First-principles data

Cs2NaRhF6 (Fm-3m)
functional: r2SCAN+rVV10
density: 5.19 g/cm³
energy above competing phases: -56 meV/atom
cohesive energy: 4.08 eV/atom

PdSiSe3 (C2/m)
functional: r2SCAN+rVV10
density: 5.17 g/cm³
energy above competing phases: -1 meV/atom
cohesive energy: 3.93 eV/atom

Ni5Pd3 (P4/mmm)
functional: r2SCAN meta-GGA
density: 10.35 g/cm³
energy above competing phases: 49 meV/atom
cohesive energy: 4.39 eV/atom
states at Fermi level: 1.07 per eV per atom

La16MgCu15Sb32 (I-42m)
functional: r2SCAN+rVV10
density: 7.39 g/cm³
energy above competing phases: 2 meV/atom
cohesive energy: 4.30 eV/atom
states at Fermi level: 0.29 per eV per atom

TlSe-type InGaTe2 (I4/mcm)
functional: r2SCAN meta-GGA
density: 5.90 g/cm³
energy above competing phases: 103 meV/atom
cohesive energy: 2.80 eV/atom

Ta2CoB2 (Immm)
functional: r2SCAN meta-GGA
density: 13.43 g/cm³
energy above competing phases: 29 meV/atom
cohesive energy: 7.30 eV/atom
states at Fermi level: 0.38 per eV per atom

LaAl12 (I4/mmm)
functional: r2SCAN meta-GGA
density: 3.34 g/cm³
energy above competing phases: 22 meV/atom
cohesive energy: 3.75 eV/atom
states at Fermi level: 0.41 per eV per atom

Mn13Ge2 (P-1)
functional: r2SCAN meta-GGA
density: 6.43 g/cm³
energy above competing phases: 51 meV/atom
cohesive energy: 3.35 eV/atom
states at Fermi level: 0.52 per eV per atom

LiC5O4NH8 (P1)
functional: r2SCAN+D4
density: 1.65 g/cm³
energy above competing phases: 87 meV/atom

MgV4O10 (P-1)
functional: r2SCAN+U
density: 3.40 g/cm³
energy above competing phases: 52 meV/atom

Ag2CdSiTe2Se2 (P1)
functional: r2SCAN+rVV10
density: 5.72 g/cm³
energy above competing phases: 56 meV/atom
cohesive energy: 3.16 eV/atom

Hg2BeTe3 (Imm2)
functional: r2SCAN+rVV10
density: 7.32 g/cm³
cohesive energy: 2.38 eV/atom